Calculated properties

trigonal AlGeP [P3m1] / r2SCAN / CBM effective mass: 0.35 m0